Simulation summary

compound, system, theory, remark, "relative free energy of the product complex (PC) at 25 °C, with the sum of the isolated reactants set to zero [kJ/mol]"
aqueous cleavage of the Si-B bond of SiF3-BH3⁻ (a cluster model of boron-doped silicon) by water, "model with 3 extra explicit waters, reacting associatively in pure water", DLPNO-CCSD(T)/CBS//B3LYP-D4 plus ωB97M-V/SMD solvation, this method missed its lab check, -31.4
the aqueous cleavage of the Si-N bond of SiF3-NHSi(OH)3 (a cluster model of silicon nitride) by water (helped by H3PO4), "3 further explicit waters, etchant at 1 mol/L, associative path", PBE0-D3(BJ)/SMD//B3LYP-D4, this method missed its lab check, -44.2
the aqueous cleavage of the In-O bond of In(OH)2(H2O)-OSi(OH)3 (a cluster model of a silicate of In) by HF, "3 further explicit waters, etchant at 1 mol/L, a path on which the metal first binds the new group", ωB97M-V/C-PCM//B3LYP-D4, "this method missed its lab check; includes the metal's uptake of water; the metal may hold too few waters; forms with a further bridge, which can be much lower, were left out", -58.3
Si–N scission by HF2⁻(aq) at SiF2-NH in cyclo-SiF2NH(SiH2NH) (Si3N4 cluster model), "associative pathway, 3 additional explicit waters, etchant concentration 1 mol/L", ωB97M-V/SMD//B3LYP-D4, this method missed its lab check, -158.3
neutral Si–N bond hydrolysis in SiF3–N(CH3)2 (SiCN cluster model) in water, "model with 3 extra explicit waters, reacting associatively in pure water", ωB97M-V/SMD//B3LYP-D4, this method missed its lab check, -101.9
aqueous cleavage of the Si-F bond of Si(OH)3-F by water (helped by F⁻), "associative pathway, 3 additional explicit waters, etchant concentration 1 mol/L", ωB97M-V/SMD//B3LYP-D4, this method missed its lab check, 6.8
the aqueous cleavage of the Ge-Ge bond of Ge(GeH3)(OH)2-GeH3 (a cluster model of germanium) by F⁻, "no further explicit waters, etchant at 1 mol/L, associative path", ωB97M-V/C-PCM//B3LYP-D4, "this method missed its lab check; with so few waters the separated reactants lie too high, so the etchant seems too reactive", -1.1
NH3-promoted Si–N hydrolysis of the silicon nitride model cluster Si(NH2)2F-N(SiH3)2 in water, "associative pathway, 3 additional explicit waters, etchant concentration 1 mol/L", PBE0-D3(BJ)/SMD//B3LYP-D4, this method missed its lab check, -39.6
reaction of Ti(OH)F2–OTi(OH)3 (model compound for TiO2) with HF and the H3O⁺ ion that cleaves the Ti–O linkage in water, "pathway with the new ligand coordinating to the metal first, 3 additional explicit waters, preformed etchant complex at 1 mol/L", PBE0-D3(BJ)/SMD//B3LYP-D4, "this method missed its lab check; includes the metal's uptake of water; the metal may hold too few waters; forms with a further bridge, which can be much lower, were left out", -32.2
scission of the germanium–oxygen bond in Ge(OH)3-OSiH3 (a molecular model for the oxide of SiGe) by HF in water, "associative pathway, 4 additional explicit waters, etchant concentration 1 mol/L", LC-ωPBE-D3(BJ)/SMD//B3LYP-D4, this method missed its lab check, 27.2
the aqueous cleavage of the Si-O bond of SiF3-OSi(OH)3 (a cluster model of SiO2) by F⁻, "2 further explicit waters, etchant at 1 mol/L, associative path", r2SCAN-D4/SMD//B3LYP-D4, this method missed its lab check, -50.8
H3O⁺-assisted Si–O bond cleavage by HF in the low-k organosilicate cluster model Si(CH3)F2-OSiH3 in aqueous solution, "3 more waters included explicitly, 1 mol dm⁻³ etchant with its components already associated, proceeds associatively", ωB97M-V/C-PCM//B3LYP-D4, this method missed its lab check, 30.9